Computed values

formula; space group; system; method; remark; result
CuAl2-type Zr₂Rh; -; Pd replacing Rh, site fraction 1/8; PBEsol; -; density of states within about 0.4 eV of the Fermi level 1.241 states/eV per atom
A15 Nb3Sn; Pm-3n; Zn substituting for Sn, 25% Zn; AM05; -; density of states within about 0.4 eV of the Fermi level 1.253 states/eV per atom
ordered Si₀.₅Ge₀.₃₇₅Sn₀.₁₂₅; P3m1; -; WC; -; density of states within about 0.4 eV of the Fermi level 0.085 states/eV per atom
CaPd₅; P6/mmm; Sr replacing Ca, biaxial ε_∥ = +1.6% on (0001), doping level 1/6; PBEsol; -; density of states within about 0.4 eV of the Fermi level 0.839 states/eV per atom
ordered Pt₂Si₀.₇₅Ge₀.₂₅; P4/mmm; -; r2SCAN+D3(BJ)-ATM; -; "density of states within about 0.4 eV of the Fermi level 0.251 states/eV per atom; energy of mixing from Pt2Si and Pt2Ge in the I4/mmm structure 3.340 meV/atom"
TiNbB₂; Amm2; Ta replacing Ti, site fraction 1/7; PBEsol; doubtful: it relaxed to a cell whose proportions differ from the given one's by over 8%; density of states within about 0.4 eV of the Fermi level 0.378 states/eV per atom
thiospinel NiCo₂S₄; -; P replacing S, 12.5% P-doped; LAK; -; density of states within about 0.4 eV of the Fermi level 0.556 states/eV per atom
Ti3CoPt2GeSi2; Amm2; -; PBE; doubtful: the average over energy may be far from the value at the Fermi level itself, and can even change the other way; density of states within about 0.4 eV of the Fermi level 0.740 states/eV per atom
K₂RuMoO₆; P4/mmm; -; PBE; doubtful; density of states within about 0.4 eV of the Fermi level 0.325 states/eV per atom
Si3C; P-4m2; As substituting for Si (next to 4 Si), under +1.2% of biaxial strain in the (001) plane, 1 in 24; r2SCAN+rVV10; -; density of states within about 0.4 eV of the Fermi level 0.085 states/eV per atom
V2AlC MAX phase; P63/mmc; neutral C vacancy, 32-atom cell; PBEsol; -; density of states within about 0.4 eV of the Fermi level 0.611 states/eV per atom
Ag₁₂Sn₃Sb; Pmm2; neutral Ag-site vacancy (site 5 of 8), 32-atom simulation cell; r²SCAN; -; density of states within about 0.4 eV of the Fermi level 0.275 states/eV per atom
Au; Fm3̄m; Co on a lattice site, 12.5% Co-doped; WC; -; "density of states within about 0.4 eV of the Fermi level 0.678 states/eV per atom; spin polarisation near the Fermi level -51.33 %; net spin moment of the cell 1.7 μB; largest spin moment on one atom 1.810 μB"
NaYBi; I4/mmm; Mg substituting for Bi, 10% Mg; r²SCAN; -; density of states within about 0.4 eV of the Fermi level 0.523 states/eV per atom
GaAl5As6; C2/m; neutral As interstitial, 36-atom cell; PW91; -; density of states within about 0.4 eV of the Fermi level 0.224 states/eV per atom
A15 Ta₃Au; Pm3̄n; -; RPBE; doubtful; density of states within about 0.4 eV of the Fermi level 1.090 states/eV per atom